DFT results

We ran r²SCAN on zinc-blende InP (space group F-43m) (-1% biaxial strain in the (110) plane) and found that its calculated Eg^dir is 1.054 eV. Experiment gives unstrained InP (zincblende, F-43m) a band gap of 1.34 eV (300 K, direct).
When B3 AlSb (P = 3 GPa) is calculated with DD-RSH-CAM, the calculated band gap Eg is 1.64 eV. As measured, AlSb (sphalerite, F-43m) at ambient pressure has a band gap of 1.58 eV (300 K, indirect).
When Ir2 Ru1 W1 (space group P4/mmm) is calculated with PET-OMat-S (machine-learned potential), the volume is 14.6 Å³ per atom.
When Cl4 K3 Na1 (space group Cmmm) is calculated with PBEsol (remark: without LO-TO splitting), the top zone-centre optical mode is 174 1/cm.